scheelite-type PbWO4 (space group I41/a), at 6 GPa / HSEsol / computed lowest direct band-gap energy E_dir 4.215 eV; vs lab value: PbWO4 (scheelite, I41/a) at ambient pressure: band gap 3.9 eV
LaBiAl2O6 (space group R32) / HSE06@PBE / computed lowest direct band-gap energy E_dir 4.057 eV
Pb3HfTi2O9 (space group Cmmm), at 6 GPa / PBE / computed lowest direct band-gap energy E_dir 2.015 eV
2H-SiC (space group P63mc), +0.75% biaxial strain in the (10-10) plane / HSE06@PBE / computed lowest direct band-gap energy E_dir 5.040 eV; vs lab value: unstrained SiC (3C, F-43m): smallest direct gap 6.0 eV (298 K)